Computed values

A Cu_Co center (6-fold site) in Zr4Co7Si6 (Im-3m) (1 in every 14 substituted) was studied in GGA-PBE (remark: doubtful), where its DOS within ~0.4 eV of E_F equals 0.477 states/eV per atom.
Within DFT-LDA, the (11-20) surface of In2Ga2PAs3 (R3m) (10.2 Å film) is found to have an ionisation energy of 5.14 eV.
Within PET-OMAD-S (machine-learned potential), the (10-10) surface of TiPdGe (P-62m) (3.8 Å film) is found to have a γ_surf of 1.86 J/m^2.
A Nb_Mo center (site 2 of 2) in Mo3VS8 (Imm2) (1 in every 6 substituted) was studied in r²SCAN+D3(BJ)-ATM, where its maximum spin magnetic moment on a single atom equals 0.801 μB.
Within MACE-MPA-0 (machine-learned potential), the (0001) face of Fe2Ni (P-3m1) (12.1 Å thick) is found to have a γ_surf of 2.57 J/m^2.
Within GGA-PBE, TiVRuC (P-3m1) is found to have a DOS within ~0.4 eV of E_F of 0.727 states/eV per atom.
Li4AlTaO6 (Amm2) was studied in vdW-DF-C09, where its calculated energy gap equals 3.11 eV.
A Pb_In center (site 1 of 2) in In2Ga2AlAs5 (Cm) (1 in every 6 substituted) was studied in GGA-PBEsol, where its cell parameter a equals 7.185 Å, its b-axis length equals 4.140 Å, its unit cell dimension c equals 17.15 Å, its ⟨d_NN⟩ (dopant site, 4-fold coordination) equals 2.723 Å and its volumetric strain based on volume per atom equals 1.473 %.
Within PET-MAD-S 1.6 (machine-learned potential), Ga6Sb4AsP (Cm) is found to have a longitudinal wave speed c_L in a polycrystal of 4.357 km s⁻¹, a transverse elastic wave velocity in the polycrystal of 2.555 km s⁻¹ and a θ_D^el of 283.8 K.
Within r²SCAN+D3(BJ), a Cu_Cd center in CdCl2 (P-4m2) (1 in every 8 substituted) is found to have a total magnetic moment per cell of 1 μB and a maximum spin magnetic moment on a single atom of 0.592 μB.
The (11-20) face of LiNbO3-type MgSiO3 (9.8 Å thick) was studied in HSE, where its ionisation energy equals 7.73 eV.
Within AM05, a Si_Ga center in a sheet of GaTeCl (1 in every 12 substituted) (remark: doubtful: it includes the strain energy of another functional's geometry) is found to have an energy of substitution of 1.68 eV.
alpha-Zr (P6_3/mmc) was studied in r²SCAN, where its DOS within ~0.4 eV of E_F equals 1.029 states/eV per atom.
A Ga_Zn center in Cd3ZnSe2Te2 (P3m1) (1 in every 4 substituted) was studied in HSE06+D4 (remark: doubtful), where its total magnetic moment per cell equals 0.500 μB and its maximum spin magnetic moment on a single atom equals 0.119 μB.
A Zn_Al center (next to 8 Al and 4 Mg) in MgAl3 (Cmmm) (1 in every 24 substituted) was studied in GGA-PBEsol, where its cell parameter a equals 5.803 Å, its b-axis length equals 8.169 Å, its unit cell dimension c equals 2.945 Å, its ⟨d_NN⟩ (dopant site, 12-fold coordination) equals 2.899 Å and its volumetric strain based on volume per atom equals -0.331 %.
Within r²SCAN, ZnCuSi2O6 (Cm) (remark: doubtful: it includes the strain energy of another functional's geometry) is found to have a formation energy of -1.99 eV/atom.
The (11-20) face of ScAuGa (P6_3mc) (8.9 Å thick) was studied in r²SCAN (remark: doubtful: it includes the strain energy of another functional's geometry), where its γ_surf equals 1.55 J/m^2.
A N_Se center in Na2ZnSe2 (Ibam) (doped with 12.5% nitrogen) was studied in HSE06@PBE, where its calculated HOMO-LUMO energy gap ΔE_HL equals 1.612 eV, its total magnetic moment per cell equals 1 μB and its maximum spin magnetic moment on a single atom equals 0.262 μB.
A Ta_Ti center in B27 TiSi (doped with 25% tantalum) was studied in PW91, where its DOS within ~0.4 eV of E_F equals 0.456 states/eV per atom.
The (11-20) face of HfNb2 (P-3m1) (9.4 Å thick) was studied in GGA-PBEsol, where its DOS within ~0.2 eV of E_F equals 1.411 states/eV per atom.
Within GGA-PBEsol, SnSiO4 (P21) is found to have a volume per atom of 14.7 Å³ per atom.
Within GGA-PBE, the (010) face of MoGeO4 (Cmmm) (10.1 Å thick) (remark: not the ground state) is found to have a γ_surf of 0.80 J/m^2.
Within r²SCAN+D3(BJ), an atomically thin sheet of Sn2SSe3 (Pm) (3-layer stack) (remark: doubtful) is found to have an ionisation energy of 6.38 eV.
Within GGA-PBEsol, the (010) surface of Ca2AgGe (Amm2) (5.8 Å film) is found to have a γ_surf of 0.78 J/m^2.